First-principles data

Pmn21 Ag3PSe4(010) on I4122 CdAs2(100) by r2SCAN+rVV10 with HSE06 band edges → valence band offset (Ag3PSe4 relative to CdAs2) -1.20 eV, conduction band offset (Ag3PSe4 relative to CdAs2) -0.78 eV
InGaP (31.25% In)/GaAs heterojunction, (110) orientation, at the in-plane lattice constant of In0.3125Ga0.6875P by HSE06 + SOC → conduction band offset (GaAs relative to In0.3125Ga0.6875P) -0.193 eV, valence band offset (In0.3125Ga0.6875P relative to GaAs) -0.554 eV, calculated bandgap of In0.3125Ga0.6875P 2.149 eV, calculated bandgap of GaAs 1.401 eV
monolayer antimonene on Td-WTe2 by r2SCAN+rVV10 → work of adhesion W_adh for rigid separation 0.224 J/m2, height of the monolayer above the substrate surface 3.544 angstrom, contact work function 4.719 eV, E_vac(with sheet) − E_vac(without sheet) 0.043 eV
trigonal Si3N4(10-10) on rutile IrO2(100), which rearranged by r2SCAN+rVV10 (remark: carriers leaked into the film; this method missed its lab check) → film ε∞,zz (z along the surface normal) 4.07
Cu(001)/LaPO4(010) interface by r2SCAN+rVV10 (remark: this method failed a lab check: a work of adhesion's change between two substrates) → work of separation 0.67 J/m2, effective work of adhesion min(W_sep, 2γ_metal) 0.67 J/m2, Young–Dupré contact angle 132 °
Mg on top of H-terminated diamond(100) by r2SCAN with HSE06 band edges (remark: this method failed its lab check) → electron injection barrier 4.74 eV, hole injection barrier 0.56 eV
AlB2-type ThNi2(10-11) deposited on rhombohedral LaAlO3(10-14) by r2SCAN+rVV10 with HSE06 band edges (remark: this method failed a lab check: a barrier's change between two metals on one substrate) → electron injection barrier 1.03 eV, hole injection barrier 4.21 eV
Zn(0001)/TiSi(110) interface by r2SCAN+rVV10 → work of separation 1.83 J/m2, effective work of adhesion min(W_sep, 2γ_metal) 1.15 J/m2, Young–Dupré contact angle 0 °, interfacial spacing d 1.61 angstrom
crystalline TiZrC2–amorphous Al2O3 interface, with 4.5 O/nm² at the interface by r²SCAN (remark: a learned potential made the glass) → vacuum work function of the electrode cleaved from the insulator 4.544 eV
rock-salt MgO(100)/cubic MgSe(100) heterointerface by r2SCAN+rVV10 with HSE06 band edges → valence band offset (MgO relative to MgSe) -1.57 eV, conduction band offset (MgO relative to MgSe) 2.58 eV
hexagonal NiSb(0001) on cubic CeO2(111) by r2SCAN+rVV10 (remark: this method failed a lab check: work of separation) → work of separation 2.56 J/m2
TiAl(101)/baddeleyite-type ZrO2(111) interface by r2SCAN+rVV10 → interfacial spacing d 1.28 angstrom
Hf5Ga3 on top of CdSe(000-1) by r²SCAN → areal energy density of the interface -0.68 J/m2
Co(0001)/SrHfO3(001) interface by r2SCAN+rVV10 → interfacial spacing d 1.83 angstrom
orthorhombic Mo2C(010) on hexagonal ZnO(10-10) by r2SCAN+rVV10 → shortest film–substrate distance 2.00 angstrom, interface dipole Δ -0.08 eV
CuZn(110)/LaAlO3(10−10) interface by r2SCAN+rVV10 (remark: this method failed a lab check: a work of adhesion's change between two substrates) → work of separation 0.79 J/m2, effective work of adhesion min(W_sep, 2γ_metal) 0.79 J/m2, Young–Dupré contact angle 121 °
single-layer MoTe2/Tl(0001) by r2SCAN+rVV10 with HSE06 band edges (remark: this method failed a lab check: a barrier's change between two contacts, against spectra) → electron injection barrier 0.404 eV, hole injection barrier 0.972 eV
2D heterostructure WSSe/MoTeS by r2SCAN+rVV10 → adhesion energy 18.01 meV/Å^2, vdW gap width 3.444 angstrom, interface dipole Δ -0.122 eV
Au3W–amorphous HfO2 interface by r²SCAN (remark: a learned potential made the glass) → vacuum work function of the electrode cleaved from the insulator 4.830 eV, work of adhesion Wad for rigid separation 0.844 J/m2
trigonal La2O3(0001)/proustite Ag3AsS3(11-20) heterointerface by r2SCAN+rVV10 with HSE06 band edges → valence band offset (La2O3 relative to Ag3AsS3) -1.29 eV, conduction band offset (La2O3 relative to Ag3AsS3) 2.21 eV
Fm-3m CrN(100) on P63mc InN(11-20) by r2SCAN+rVV10 with HSE06 band edges → valence band offset (CrN relative to InN) 0.49 eV, conduction band offset (CrN relative to InN) 1.43 eV
cubic CdSe(110)/cubic Gd3Ga5O12(110) heterointerface by r2SCAN+rVV10 with HSE06 band edges (remark: 4f levels left out) → valence band offset (CdSe relative to Gd3Ga5O12) 2.13 eV, conduction band offset (CdSe relative to Gd3Ga5O12) -1.68 eV
Ti3Pd5 on c-BN(001) by r2SCAN with HSE06 band edges (remark: this method failed its lab check) → electron injection barrier 3.15 eV, hole injection barrier 2.63 eV
ZrB2 on top of Ge(110) by r2SCAN with HSE06 band edges (remark: this method failed its lab check) → electron injection barrier 0.40 eV, hole injection barrier 0.25 eV